Simulation summary

Within HSE06+D3(BJ), AuSH in P-1 is found to have a formation energy of 0.0 eV per atom.
HfTaAlC in P-6m2 (on the lattice of TiTaAlC) was studied in SCAN+rVV10, where its density of states within about 0.2 eV of the Fermi level equals 0.290 states/eV per atom.